Simulation summary

| compound | space group | system | theory | remark | surface energy γ [J/m^2] |
|---|---|---|---|---|---|
| UIrSi3 | I4mm | (100) surface, 4.1 Å film | PBEsol+SOC | - | 1.61 |
| CuGaTe2 (copper gallium telluride) | P3m1, #156 | (11-20) facet, slab thickness = 6.4 Å | PET-OMat-S (machine-learned potential) | - | 0.23 |
| (100) CoNi2Zn surface | I4/mmm, #139 | slab thickness = 5.3 Å | r2SCAN+rVV10 | - | 2.31 |
| (110) Fe2GeSi surface | P4/mmm, #123 | slab thickness = 9.9 Å | HSE06 | doubtful: it includes the strain energy of another functional's geometry | 1.71 |
| (101) Nb5Ga3 surface | I4/mcm, #140 | slab thickness = 4.5 Å | r2SCAN | - | 2.08 |
| (001) WCr surface | Imma, #74 | slab thickness = 4.3 Å | LDA | doubtful: it includes the strain energy of another functional's geometry | 3.32 |
| (100) Mg2CuInS4 surface | I-42m, #121 | slab thickness = 11.2 Å | r2SCAN+D4 | doubtful: it includes the strain energy of another functional's geometry | 1.34 |
| (110) thortveitite-type calcium pyroarsenate surface | - | slab thickness = 5.5 Å | r2SCAN | doubtful: the cells may differ in a second way, such as a distortion that only some of them made, so their differences needn't come from the stated change | 0.73 |
| (11-20) BaAgBi surface | P-6m2, #187 | slab thickness = 9.7 Å | r2SCAN | - | 0.64 |
| InGa3N2As2 | Cm | (010) surface, 5.4 Å film | LDA | doubtful: it includes the strain energy of another functional's geometry | 0.39 |
| (010) PbSn2Te3 surface | Immm, #71 | slab thickness = 15.9 Å | PET-OMat-S (machine-learned potential) | - | 0.14 |
| CrB-type YGe | Cmcm | (100) surface, 8.5 Å film | HSE06 | doubtful: it includes the strain energy of another functional's geometry | 1.62 |
| Ca2Cu2Si | C2/c | (010) surface, 11.0 Å film | vdW-DF2 | doubtful: it includes the strain energy of another functional's geometry | 0.81 |
| (110) Co2Ni3Al2 surface | C2/m, #12 | slab thickness = 9.8 Å | MACE-MPA-0 (machine-learned potential) | - | 2.23 |
| (110) Ni5Ge surface | Cmme, #67 | slab thickness = 8.1 Å | HSE06 | doubtful: it includes the strain energy of another functional's geometry | 1.33 |
| (101) Ti3Sb surface | I4/mcm, #140 | slab thickness = 9.3 Å | r2SCAN+SOC | doubtful: it includes the strain energy of another functional's geometry | 1.55 |
| Hg3Zn2Te5 | Imm2 | (010) surface, 11.2 Å film | Stillinger-Weber (force field) | - | 0.44 |
| (11-20) Ti4AlSiN2 surface | P-6m2, #187 | slab thickness = 7.4 Å | r2SCAN | - | 2.29 |
| (11-20) MgHf2C surface | R3m, #160 | slab thickness = 9.8 Å | PET-MAD-S 1.6 (machine-learned potential) | - | 2.12 |
| (010) Pb2SeTe surface | C2/m, #12 | slab thickness = 11.1 Å | r2SCAN | - | 0.40 |
| InAl4P2As3 | Cm | (010) surface, 6.0 Å film | PBEsol | - | 0.86 |
| (010) Ag5Cu surface | Cm, #8 | slab thickness = 8.5 Å | PBEsol | - | 1.22 |
| (010) Cs2Li3At5 surface | C2/m, #12 | slab thickness = 9.6 Å | WC | doubtful: it includes the strain energy of another functional's geometry | 0.11 |
| AgInTiS3 | Cmcm | (010) surface, 22.7 Å film | r2SCAN | doubtful: the k-mesh, or the interpolation on it, may be too coarse | 0.47 |